DFT results

Calculations on interstitial O paired with Ru substituting for Cu in Cu in No. 225 (cell with 108 lattice sites, defect–defect distance 3.09 Å, 3 bridging host atoms, O 6-fold coordinated to Cu) with r2SCAN meta-GGA yield a relaxation volume change ΔV_rel on pairing of -0.4 Å3, a max. displacement of a matrix atom of 0.21 Å, a net Bader charge of ruthenium of -0.24 e, a closest Ru-Cu contact of 2.53 Å, an off-center displacement of Ru of 0.04 Å and a net Bader charge of oxygen of -1.13 e.
With r2SCAN meta-GGA, we obtain for interstitial O paired with W substituting for Al in Al in No. 225 (cell with 108 lattice sites, defect–defect distance 3.44 Å, 2 bridging host atoms, O 4-fold coordinated to Al) a relaxation volume change ΔV_rel on pairing of 0.8 Å3, a max. displacement of a matrix atom of 0.18 Å, a net Bader charge of tungsten of -3.97 e, a closest W-Al contact of 2.74 Å, an off-center displacement of W of 0.06 Å and a net Bader charge of oxygen of -1.86 e.
With r2SCAN meta-GGA, we obtain for the Al-Al pair (Al on Ru's site) in Ru in P63/mmc (96-site supercell, 4.36 Å apart, on lattice sites 4.27 Å apart, sharing 3 host neighbours) a relaxation volume change ΔV_rel on pairing of 0.1 Å3, a max. displacement of a matrix atom of 0.03 Å, a net Bader charge of aluminum of 1.99 e, a closest Al-Ru contact of 2.64 Å and an off-center displacement of Al of 0.05 Å.
With r2SCAN meta-GGA, we obtain for a pair of hydrogen and nitrogen interstitials in Mo in No. 229 (108-site supercell, H–N distance 2.50 Å, 2 shared host neighbors, H coordinated by 4 Mo and N by 6 Mo) a relaxation volume change ΔV_rel on pairing of 0.0 Å3, a max. displacement of a matrix atom of 0.36 Å, a net Bader charge of hydrogen of -0.52 e, a closest H-Mo contact of 1.84 Å, a net Bader charge of nitrogen of -1.50 e and a closest N-Mo contact of 1.94 Å.
With r2SCAN meta-GGA, we obtain for the In-Pt complex formed by replacing two Ag atoms with one In and one Pt in Ag in No. 225 (108-site supercell, pair separation 5.03 Å, lattice-site separation 5.03 Å, 2 common host neighbors) a relaxation volume change ΔV_rel on pairing of 0.4 Å3, a max. displacement of a matrix atom of 0.04 Å, a net Bader charge of indium of 0.47 e, a closest In-Ag contact of 2.92 Å, an off-center displacement of In of 0.01 Å and a net Bader charge of platinum of -0.52 e.
Calculations on the Ti-O pair (Ti on Ir's site and O off-centre on a vacant Ir site) in Ir in Fm-3m (108-site supercell, 4.29 Å apart, on lattice sites 4.72 Å apart, sharing 1 host neighbour, O beside 3 Ir) with r2SCAN meta-GGA yield a relaxation volume change ΔV_rel on pairing of 0.1 Å3, a max. displacement of a matrix atom of 0.12 Å, a net Bader charge of titanium of 1.58 e, a closest Ti-Ir contact of 2.61 Å, an off-center displacement of Ti of 0.01 Å and a net Bader charge of oxygen of -0.80 e.
Calculations on the Ti-O pair (Ti on Al's site and interstitial O) in CuAl2 in I4/mcm (θ phase structure, 96-site supercell, 3.96 Å apart, sharing no host neighbours, O beside 4 Al) with r2SCAN meta-GGA yield a relaxation volume change ΔV_rel on pairing of -0.1 Å3, a max. displacement of a matrix atom of 0.23 Å, a net Bader charge of titanium of 1.09 e, a closest Ti-Cu contact of 2.63 Å, an off-center displacement of Ti of 0.14 Å and a net Bader charge of oxygen of -1.84 e.